Computed values

[HSE06] Be3Li6Si2Ge (space group No. 44): energy of mixing from Li2BeSi and Li2BeGe in the F-43m structure = 0.079 meV/atom